Q: What does PW91 give for a neutral zinc-site vacancy (4-fold site) in Zn2Sn3O8 (P63mc, #186) (supercell size: 26 atoms)?
A: The total spin moment ms of the cell is 1.998 μ_B and the maximum local spin moment is 0.264 μ_B.

Task: estimate the DFT-LDA result for an antimony atom occupying a selenium lattice site (next to 3 Cd and 1 Mg) in MgCdSe2 (P3m1, #156) (1-in-18 replacement) (remark: doubtful: the moment doesn't fit the electron count, so bands are partly filled on this k-mesh).
Answer: total spin moment ms of the cell 0.753 μ_B and maximum local spin moment 0.312 μ_B

Q: What does DFT-LDA give for N substituting for C (site 4 of 5) in TiSi4C5 (R3m) (6.67% N) (remark: doubtful)?
A: The total spin moment ms of the cell is 0.000 μ_B and the maximum local spin moment is 0.000 μ_B.

Task: estimate the WC result for an iridium atom occupying a platinum lattice site (site 4 of 4) in Fe4Pt5Ni7 (Cmm2, #35) (20% Ir-doped) (remark: doubtful).
Answer: total spin moment ms of the cell 18.24 μ_B